Calculated properties

Formula, Space group, Method, Remark, Excess enthalpy over a mechanical mixture of P4/mmm SrCu3O4 and P4/mmm SrCo3O4 [meV per atom]
Cu2CoSrO4, P4/mmm, PBEsol+SOC, doubtful: the cell and its end members may not have kept one structure, -32.34